{"compound": "NaAuO₂", "space_group": "No. 63", "method": "HSE06@PBE", "theoretical minimum direct band gap [eV]": 3.470}
{"compound": "Te₂Se", "space_group": "No. 160", "system": "(0001) in-plane biaxial strain of +2.4%", "method": "GW (G₀W₀@r2SCAN)", "theoretical minimum direct band gap [eV]": 0.852}
{"compound": "Ge₄Se₃Te", "space_group": "No. 6", "system": "-1.6% axial strain in the [010] direction", "method": "DD-r2SCANH", "theoretical minimum direct band gap [eV]": 1.184}
{"compound": "WTeO₆", "space_group": "No. 65", "system": "(100) in-plane biaxial strain of -1.6%", "method": "PBE0@PBE", "theoretical minimum direct band gap [eV]": 3.828}
{"compound": "C₈H₁₄O₆Se₂", "space_group": "No. 2", "system": "constrained to the C₈H₁₄O₆S₂ lattice", "method": "r2SCAN+D3(BJ)", "theoretical minimum direct band gap [eV]": 4.776}
{"compound": "RbLi₂YCl₆", "space_group": "No. 148", "method": "hybrid DFT (HSE06)", "theoretical minimum direct band gap [eV]": 6.921}
{"compound": "Y₄SiO₈", "space_group": "No. 12", "method": "HSE06@PBE", "theoretical minimum direct band gap [eV]": 5.282}
{"compound": "Hf₄ZrSe₁₀", "system": "2D form, +3% in-plane biaxial strain", "method": "GW (G₀W₀@PBEsol)", "theoretical minimum direct band gap [eV]": 2.570}